DFT results

When the (1 1 0) surface of dittmarite-type KNiPO₄·H₂O (H termination above O and O, from the bulk band edges) is calculated with HSE06 hybrid DFT, the conduction band minimum below the vacuum level is 0.80 eV. We ran HSE06 hybrid DFT on the (1 1 0) surface of BeZnSn₂As₄ (No. 121) (a half-occupied layer of As termination above BeZnAs₂, from the bulk band edges) and found that its conduction band minimum below the vacuum level is 4.54 eV. We ran r²SCAN+U on the (001) surface of HfVO4 (C2/m) (ending in O over O and HfV, from the bulk band edges) and found that its conduction band minimum below the vacuum level is 5.06 eV. When the (1 0 1) surface of Sr₂SiO₃Cl₂ (No. 87) (a half-occupied layer of Cl termination above Sr, OCl, Sr, Cl, O, a half-occupied layer of Cl and SrSi, from the bulk band edges) is calculated with HSE06 hybrid DFT, the conduction band minimum below the vacuum level is 1.74 eV. When the (001) surface of CaLa2MoO6 (P21/c) (ending in 2 O over CaMo, from the bulk band edges) is calculated with r²SCAN+U, the conduction band minimum below the vacuum level is 2.14 eV. When the (0001) surface of delafossite YbAgO₂ (a half-occupied layer of Ag termination above O, from the bulk band edges) is calculated with HSE06 hybrid DFT, the conduction band minimum below the vacuum level is 1.18 eV. We ran HSE06 hybrid DFT on the (110) surface of MgBeSn2As4 (I-4) (ending in BeSnAs2 over As, from the bulk band edges) and found that its conduction band minimum below the vacuum level is 4.27 eV. When the (0 1 1) surface of Sc(NH₃)Br₃ (No. 2) (2 H termination above Br, from the bulk band edges) is calculated with r²SCAN+rVV10, the conduction band minimum below the vacuum level is 3.41 eV. When the (0 1 0) surface of Ba₄Y₂Fe₂O₁₁ (No. 26) (O termination above 2 O, from the bulk band edges) is calculated with HSE06 hybrid DFT, the conduction band minimum below the vacuum level is 3.75 eV. We ran r2SCAN meta-GGA on the (20-3) surface of SrP3 (C2/m) (ending in SrP5 over SrP, from the bulk band edges) and found that its conduction band minimum below the vacuum level is 3.41 eV. We ran HSE06 hybrid DFT on the (1 1 0) surface of Ba₃MnSb₂O₉ (No. 15) (a half-occupied layer of Ba₂Mn₂ termination above O, from the bulk band edges) and found that its conduction band minimum below the vacuum level is 0.73 eV. When the (1 1 -3) surface of HgCdSe₂ (No. 8) (HgCdSe₂ termination above HgCdSe₂, from the bulk band edges) is calculated with r²SCAN+rVV10, the conduction band minimum below the vacuum level is 5.57 eV.